First-principles data

[r2SCAN] CsCaP in P4/nmm, neutral P interstitial, 48-atom cell, from the pure elements: defect formation energy = 0.60 eV
[LDA] monoclinic Zr2Ni2Si3 in P2_1/m, monoclinic, substitutional titanium impurity at the zirconium site (9-fold site), 1 in every 8 substituted (remark: doubtful: it includes the strain energy of another functional's geometry): substitution energy = 0.97 eV
[BEEF-vdW] ScHfZn2, (110) film, about 9 Å thick, with Y for the outermost Hf: density of states within about 0.2 eV of the Fermi level = 1.053 states/eV per atom
[HSE03+SOC] Y2Pt2Bi in P4/mbm, (100) surface, 15.8 Å film: computed band gap = 0.00 eV
[PBEsol] Zr2S3 in R-3: density of states within about 0.2 eV of the Fermi level = 0.409 states/eV per atom
[r2SCAN] trigonal IrSn in P-3m1, trigonal, substitutional antimony impurity at the iridium site, 1 in every 18 substituted: density of states within about 0.4 eV of the Fermi level = 0.413 states/eV per atom
[r2SCAN] tetragonal BaAgCuSb2 in P4/nmm, tetragonal, (100) facet, d_slab = 4.7 Å: density of states within about 0.2 eV of the Fermi level = 0.435 states/eV per atom
[LDA] hexagonal Lu6IrTe2 in P-62m, hexagonal: density of states within about 0.4 eV of the Fermi level = 0.873 states/eV per atom
[HSE06] cubic VZn7 in Fm-3m, cubic, neutral antisite zinc on the vanadium sublattice, 32-atom supercell (remark: doubtful): net spin moment of the cell = 8.217 μB
[HSE06] cubic RhPdCuIn in F-43m, cubic, substitutional zinc impurity at the indium site, 12.5% Zn substitution: density of states within about 0.4 eV of the Fermi level = 0.230 states/eV per atom
[LC-ωPBE] orthorhombic InAlPAs in I2_12_12_1, orthorhombic: computed widest gap near the Fermi level = 6.240 eV, computed gap between filled and empty levels = 6.240 eV
[r2SCAN] rhombohedral ordered In0.5Al0.5Se in R3m, rhombohedral, (11-20) facet, d_slab = 5.6 Å: surface energy = 0.28 J/m2